Silicon interstitial at the 90° Shockley partial in silicon (Si) [Fd-3m] (Burgers vector 1/6⟨112⟩, line along ⟨110⟩, glide plane (111), core structure: glide set, with the double-period reconstruction, one defect per 15.4 Å of line) was studied in DFT-r2SCAN, where its distance r from the core center, most stable site, charge state 0 equals 0.2 Å and its excess Voronoi volume of its most stable site in the clean dislocation core, for charge state 0 equals 0.8 %. C vacancy at the Si-core 90° basal Shockley partial in silicon carbide (SiC) [P6$_3$mc] (4H polytype, Burgers vector 1/3⟨1-100⟩, line along ⟨11-20⟩, glide plane (0001), core structure: glide set, with the double-period reconstruction, one defect per 12.3 Å of line) was studied in DFT-r2SCAN, where its distance r from the core center, most stable site, charge state 0 equals 0.7 Å and its excess Voronoi volume of its most stable site in the clean dislocation core, for charge state 0 equals 2.7 %.